Simulation summary

r2SCAN predicts that N replacing O adjacent to H at an interstitial site in α-aluminium oxide (space group R-3c, no. 167) (q = 0) has a Bader charge of Al (mean over 2 atoms 1.9 Å from the defect's centre) of 2.50 e, a Bader charge of Al (one atom 2.0 Å from the defect's centre) of 2.50 e, a Bader charge of O (one atom 2.3 Å from the defect's centre) of -1.67 e, a Bader charge of Al (one atom 2.3 Å from the defect's centre) of 2.51 e, a Bader charge of O (one atom 2.4 Å from the defect's centre) of -1.67 e and a Bader charge of O (mean over 2 atoms 2.5 Å from the defect's centre) of -1.67 e.